| Compound | Case | Functional | Remark | Core-level Pt 4f7/2 binding-energy shift (relative to Pt bonded to 8 C in gaseous Pt(MeCp)Me3, after adding the adsorbate-free surface's work function) [eV] | Initial-state part of the Pt 4f7/2 shift (relative to Pt bonded to 8 C in gaseous Pt(MeCp)Me3, after adding the adsorbate-free surface's work function) [eV] | Final-state (screening) part of the Pt 4f7/2 shift (relative to Pt bonded to 8 C in gaseous Pt(MeCp)Me3, after adding the adsorbate-free surface's work function) [eV] |
|---|---|---|---|---|---|---|
| pristine rhodium (111) substrate | Pt atom (bonded to 4 C, and to 3 Rh of the surface) of intact adsorbed Pt(MeCp)Me3, surface coverage 1.01 nm⁻² | r²SCAN ΔSCF on r²SCAN+rVV10 geometries | not checked against measurements; partly dissociated, with a bond stretched by over 18%; less sure for a transition metal in a compound | -1.32 | 1.25 | -2.57 |